Calculated properties

DFT (r2SCAN) gives CaMgSi [Pnma] a mean phonon frequency of 204 cm-1, a Debye temperature of the mean phonon frequency of 392 K, a widest phonon gap of 0 cm-1, a zero point energy of 38.0 meV/atom and an isochoric specific heat at 298 K of 0.742 J/(g K).
DFT (r2SCAN) predicts that CaZnF4 [I4_1/a] has a mean phonon frequency (Ca) of 233 cm-1, a mean phonon frequency (Zn) of 182 cm-1 and a mean phonon frequency (F) of 280 cm-1.
DFT (r2SCAN) gives V5Sb4 [I4/m] a mean phonon frequency (V) of 204 cm-1 and a mean phonon frequency (Sb) of 129 cm-1.
DFT (r2SCAN) gives Na2MgSn [P63/mmc] a mean phonon frequency (Na) of 135 cm-1, a mean phonon frequency (Mg) of 191 cm-1 and a mean phonon frequency (Sn) of 91 cm-1.
DFT (r2SCAN) predicts that Tb2Pd2Pb [P4/mbm] has a mean phonon frequency (Tb) of 90 cm-1, a mean phonon frequency (Pd) of 101 cm-1 and a mean phonon frequency (Pb) of 69 cm-1.
DFT (r2SCAN) gives YMgCuP2 [P3m1] a mean phonon frequency (Y) of 146 cm-1, a mean phonon frequency (Mg) of 265 cm-1, a mean phonon frequency (Cu) of 108 cm-1 and a mean phonon frequency (P) of 269 cm-1.
r2SCAN+rVV10 predicts that MoSeS [P-3m1] has a mean phonon frequency (Mo) of 239 cm-1, a mean phonon frequency (Se) of 193 cm-1 and a mean phonon frequency (S) of 313 cm-1.
r2SCAN+U predicts that Sr3Fe2(SeO3)6 [R-3c] has a mean phonon frequency (Sr) of 128 cm-1, a mean phonon frequency (Fe) of 244 cm-1, a mean phonon frequency (Se) of 254 cm-1 and a mean phonon frequency (O) of 424 cm-1.